HSE06 gives K_Na (site 4 of 4) in MgNa₄Ge₂Se₆ (space group No. 5) (on 1 of 8 sublattice sites) (remark: doubtful: it includes the strain energy of another functional's geometry) a ΔE_sub of 0.0 eV.
SevenNet-l3i5 (machine-learned potential) predicts that N substituting for O (4-fold site) in NaBa2Ta3O9 (space group P-3m1) (1 in 18) has a ΔE_sub of 2.5 eV.